{"formula": "a C vacancy near the interface of SiO2 on 4H-SiC(1-100)", "case": "1.2 Å into the 4H-SiC from interface 2, at a site bonded to 4 Si", "xc": "HSE06", "remark": "one site in one model; a metastable level; not converged with the cell's size; this method missed its lab check; includes rebonding", "vertical level above valence band of 4H-SiC (charge +2 to +1) [eV]": 2.43, "relaxation energy after the vertical transition (charge +2 to +1) [eV]": 1.04, "vertical level above valence band of 4H-SiC (charge +1 to +2) [eV]": -0.11, "relaxation energy after the vertical transition (charge +1 to +2) [eV]": 1.50, "mass-weighted displacement ΔQ between the charge states (+2/+1) [amu^½ Å]": 8.7}